Calculated properties

## MoPt2-type VNi₂, (010) slab, slab thickness = 5.3 Å
MACE-MPA-0 (machine-learned potential) results
surface energy: 2.87 J/m²

## TaSeTe (R3m, no. 160), two-dimensional (2D) nanosheet, 4-layer stack
PBE+D3(BJ) results
mean distance to the nearest neighbour: 2.660 Å
height between the outermost atoms: 23.12 Å
mean spacing of the layers: 6.533 Å

## 1T-HfSe2 (P-3m1), sheet, 2 layers
PBE+D3(BJ) results
ionization potential: 5.44 eV

## HfSSe, neutral Se vacancy (VSe) in a sheet, 36-atom supercell, elemental reference states
PBEsol results
remark: doubtful: it includes the strain energy of another functional's geometry
formation energy: 2.85 eV

## HfTiCSi (Pmn2₁, no. 31), (100) slab, slab thickness = 4.6 Å
PBEsol results
mean distance to the nearest neighbour: 2.162 Å
distance between the film's outermost nuclei: 2.916 Å
shortest distance between two atoms: 1.882 Å

## GaAl₄As₅ (Imm2, no. 44), (100) slab, slab thickness = 8.0 Å
PBEsol results
mean distance to the nearest neighbour: 2.437 Å
distance between the film's outermost nuclei: 6.538 Å
shortest distance between two atoms: 2.422 Å

## ZrW₃Te₈ (Pm, no. 6)
rVV10 results
volume: 27.4 Å³ per atom

## V (Im-3m)
r2SCAN results
density of states within about 0.4 eV of the Fermi level: 1.554 states/eV per atom